Compound	System	Method	Remark	Result
the gas-phase reaction BH2(OtBu) → BH2(OH) + Me2C=CH2	-	transition-state theory on PBE0-D3(BJ)	not checked against measurements	base-10 logarithm of the high-pressure limiting rate constant (in s⁻¹) at 200 °C -10.2; base-10 logarithm of the high-pressure limiting rate constant (in s⁻¹) at 300 °C -5.9; base-10 logarithm of the high-pressure limiting rate constant (in s⁻¹) at 400 °C -2.9
the gas-phase oxygen transfer Rh(acac)(CO) + N2O → RhO(acac)(CO) + N2	acac: acetylacetonate	ωB97X-D3(BJ)	-	reaction entropy ΔSr (298 K, 1 bar) 8.3 J/(mol K); ΔZPE of reaction -9.4 kJ mol⁻¹
hydrogenated amorphous silicon carbonitride (SiCN:H) with 39% H (modelled as Si36N22C28H54)	one H2O molecule, at one cell's bottleneck, centred 2 Å from the nearest atom of the undisturbed glass, closest contact H to H 1.92 Å	r2SCAN+rVV10	not checked against measurements; the glass is a bond-switching model; for the intact gas, which may also react with the glass	percolation barrier for permeation through the glass, measured from the free gas -0.19 eV; percolation barrier for diffusion through the glass, measured from the deepest site 0.28 eV; change in the permeation barrier due to zero-point motion 0.07 eV
electron-impact ion-pair formation from gas-phase ZnCl(OH) yielding ZnCl⁺ and OH⁻	-	r2SCAN-D4//ωB97X-D3(BJ)	not checked against measurements	thermochemical threshold at 0 K 11.54 eV
clean (100) facet of TiN	ordered monolayer of the thiol C10H5F17S (R-SH → RS* + ½ H2, R = 1H,1H,2H,2H-perfluorodecyl)	rev-vdW-DF2	this kind of calculation missed its lab check	grafting density σ with minimum energy per molecule (σ = 2.8, 3.2 or 3.74) 3.20 molecules/nm²
Si-substituted wurtzite GaN (cation-site fraction 6.25%) with compensating cation vacancies (cation-site fraction 2.08%)	zero external stress, single Ga44Si3N48 SQS cell, concerted ferroelectric switching via layered hexagonal geometry	DFT (PBEsol)	not checked against measurements	transition-state energy for polarization switching, relative to the initial polar state 436.6 meV per formula unit; energy of the switched state relative to the initial state, with the dopant sites unchanged 0.0 meV per formula unit; ferroelectric polarization Ps along c, half of the total reversal 2P_s 135.6 μC/cm²
GaN:B (20.8 cat%), layered hexagonal structure with the layers fixed flat	zero stress, one Ga38B10N48 special quasirandom structure (SQS)	DFT-LDA	not checked against measurements	a lattice parameter 3.058 Å; lattice constant c 5.263 Å
bare Cu(111)	reaction Hf(NEtMe)4 → C12H31HfN4* + H* (by C-H scission; Hf(NEtMe)4 = tetrakis(ethylmethylamido)hafnium) at a full inhibitor layer of butanethiol (bound by BuSH → C4H9S* + ½ H2; 6.1 per nm²), 1.48 nm² cell, gas at 10 Pa	transition-state theory on optB88-vdW//r2SCAN+rVV10	not checked against measurements; a surface atom is drawn up, over an unknown barrier; from a constrained structure, not a true saddle; with estimated vibrations	Arrhenius activation energy of the reaction from the adsorbed state at 250 °C 2.96 eV; log10 of the first-order rate constant for reaction of the adsorbed species, in s⁻¹, at 250 °C -16.1; log10 of the fraction of impinging molecules that react at 250 °C -29.5
[ScF(OH)(H2O)4]⁺(aq)	octahedrally coordinated, singlet spin state	B3LYP-D4/C-PCM with no outer waters	-	bond length r(O-H) at the H bearing the most positive charge 0.971 Å; zero-point vibrational energy (ZPVE) 287.1 kJ mol⁻¹; CN of Sc 6
a single Ir adatom at an A step (with a square microfacet), with Cu in every second site of its edge, of Ir(111)	-	transition-state theory on r2SCAN+rVV10	this method missed its lab check on barriers; the added element's arrangement is assumed	k_hop,down per path (T = 25 °C) 1.8e-07 s⁻¹; k_hop,down per path (T = 100 °C) 0.0012 s⁻¹; k_hop,down per path (T = 250 °C) 30 s⁻¹; k_hop,down per path (T = 400 °C) 8000 s⁻¹
NH3⁺ + In + 2e⁻ fragmentation channel of gas-phase In(NH3) under electron ionization	-	r2SCAN-D4//ωB97X-D3(BJ)	not checked against measurements	thermochemical threshold at 0 K 10.26 eV
the gas-phase dissociative ionization e⁻ + SiF2ClBr → SiFClBr + F⁺ + 2 e⁻	-	B2GP-PLYP-D3(BJ)//ωB97X-D3(BJ)	not checked against measurements	thermochemical threshold at 0 K 23.98 eV
CH3O adsorbed on Al/Sc-terminated Al3Sc(111)	-	RPBE//rev-vdW-DF2	the same calculation in rev-vdW-DF2 missed its lab check	formation energy referenced to gas-phase CH4, H2O and H2 0.22 eV
Al substituting for Cu at the asymmetric 37° grain boundary (-4 -3 5)/(-1 0 1) in θ-CuAl2	most stable configuration found, antisite areal density 1.73 nm⁻²	PBEsol + Landauer transport	the same calculation in r2SCAN missed its lab check on pure metals' clean boundaries; includes any change in the boundary's own structure	solute-induced increase in specific grain boundary resistance -0.041 fΩ m²
isolated slab with 6 metal-atom layers built from bulk P21/c HfO2 in the (010) orientation	under +1.5% biaxial strain, clean surfaces	r2SCAN on r2SCAN+rVV10 geometries	not checked against measurements	E_surf (mean of both faces, relative to the equally strained crystal) 1.64 J m-2; energy relative to the unstrained bulk monoclinic (P21/c) phase 468.5 meV per cation; parent-crystal energy at the film's strain, referenced to the bulk monoclinic P21/c phase at zero strain 5.2 meV per cation; absolute value of the vacuum-level discontinuity across the film 0.00 eV
iPr-dad adsorbed on Ni(111)	iPr-dad: 1,4-diisopropyl-1,4-diazabutadiene	r2SCAN+rVV10//rev-vdW-DF2	the same calculation in rev-vdW-DF2 missed its lab check on binding energies	harmonic Gibbs free energy of adsorption at 10 Pa and 200 °C -1.66 eV; harmonic Gibbs free energy of adsorption at 10 Pa and 300 °C -1.34 eV; harmonic Gibbs free energy of adsorption at 10 Pa and 400 °C -1.02 eV